Calculated properties

Formula & Case & Functional & Remark & Result \\
\hline
regular Si-Si bond with added H and Cl near the interface of Si4O5N2 on Si(001) & 1.0 Å into the Si from interface 1 & TASK & one site in one model; one charge is only metastable; its rebonding leaves an atom further out short of a bond; the defect moves or rebonds away from this site; the same calculation in HSE06 missed its lab check & transition level above valence band of Si (-1/-2) 1.51 eV \\
Si vacancy with added H near the interface of HfO2/SiO2 on Si(001) & 3.0 Å into the Si from interface 1, the upper (001) face of Si against SiO2 & TASK & one site in one model; the same calculation in HSE06 missed its lab check & transition level above valence band of Si (+1/0) 0.00 eV; transition level above valence band of Si (0/-1) 0.60 eV \\